4H-SiC (P6₃mc, hexagonal), substitutional Ga impurity at the Si site next to a substitutional Be impurity at the Si site (Ga_{Si}–Be_{Si}), in its lowest form at each charge by HSEsol (remark: the pair may not be bound; not checked against measurements) -> lowest of the three principal elastic dipole components, charge -2, Fermi level pinned to the VBM (positive = lattice dilation) -2.5 eV, middle principal elastic dipole moment at charge -2, Fermi level at VBM (sign convention: positive expands the crystal) 5.5 eV, most positive principal value of the elastic dipole tensor for charge state -2, Fermi level pinned at the VBM (positive for an expansive defect) 13.7 eV
monoclinic HfO2 (P21/c), In on Hf's site next to interstitial H, in its lowest form at each charge by DD-r²SCAN (remark: the pair may not be bound; not checked against measurements) -> lowest of the three principal elastic dipole components, charge -2, Fermi level pinned to the VBM (positive = lattice dilation) 2.4 eV, middle principal elastic dipole moment at charge -2, Fermi level at VBM (sign convention: positive expands the crystal) 8.4 eV, most positive principal value of the elastic dipole tensor for charge state -2, Fermi level pinned at the VBM (positive for an expansive defect) 18.7 eV
alpha-Al₂O₃ (R3̄c, rhombohedral), O monovacancy next to a substitutional Hf impurity at the Al site (V_{O}–Hf_{Al}), in its lowest form at each charge by r2SCAN meta-GGA (remark: the spin is unsure; the supercell may bias an open shell's anisotropy; not checked against measurements) -> lowest of the three principal elastic dipole components, charge -1, Fermi level pinned to the VBM (positive = lattice dilation) 7.0 eV, middle principal elastic dipole moment at charge -1, Fermi level at VBM (sign convention: positive expands the crystal) 17.1 eV, most positive principal value of the elastic dipole tensor for charge state -1, Fermi level pinned at the VBM (positive for an expansive defect) 22.9 eV
diamond cubic Si, Cr interstitial defect next to a substitutional Zn impurity (Crᵢ–Zn_{Si}), in its lowest form at each charge by r2SCAN meta-GGA -> lowest principal value of the force dipole tensor at defect charge q = 0 (positive when it dilates the crystal) 1.1 eV, second-largest principal component of the elastic dipole tensor for charge state 0 (positive if the defect expands the lattice) 4.7 eV, elastic dipole tensor, max. principal value (q = 0, > 0 for expansion) 7.6 eV
HfSiO4 (I41/amd), P on Si's site next to Y on Hf's site, in its lowest form at each charge by DD-r²SCAN (remark: not checked against measurements) -> lowest of the three principal elastic dipole components, charge -2, Fermi level pinned to the VBM (positive = lattice dilation) 18.1 eV, middle principal elastic dipole moment at charge -2, Fermi level at VBM (sign convention: positive expands the crystal) 20.3 eV, most positive principal value of the elastic dipole tensor for charge state -2, Fermi level pinned at the VBM (positive for an expansive defect) 29.3 eV
quartz (SiO₂) (P3₂21, trigonal), substitutional Sn impurity at the Si site next to a substitutional As impurity at the Si site (Sn_{Si}–As_{Si}), in its lowest form at each charge by DD-r²SCAN (remark: not checked against measurements) -> lowest of the three principal elastic dipole components, charge +1, Fermi level pinned to the VBM (positive = lattice dilation) -3.0 eV, middle principal elastic dipole moment at charge +1, Fermi level at VBM (sign convention: positive expands the crystal) 2.4 eV, most positive principal value of the elastic dipole tensor for charge state +1, Fermi level pinned at the VBM (positive for an expansive defect) 5.3 eV